AlN, N monovacancy, charge +3, atom: Al with 4 N at 1.83 to 2.20 Å and 3 Al at 2.64 Å, 2.6 Å from the defect by r²SCAN ΔSCF (remark: such values missed their lab check, which had only other elements) → Al 2p binding energy shift with respect to the pristine bulk 1.73 eV, initial-state term of ΔE_B(Al 2p) (defective minus perfect crystal) 1.73 eV, core-hole screening component of the aluminum 2p XPS chemical shift vs. the defect-free crystal 0.00 eV
(Ca, V) co-doped layered hexagonal AlN with 16.7% Ca and 8.33% V on the cation sites, layers held flat, zero external stress, random alloy modelled by one Al36Ca8V4N48 SQS by r2SCAN (remark: the same calculation in HSE06 missed its lab check) → computed band gap (counting any defect levels) 0.24 eV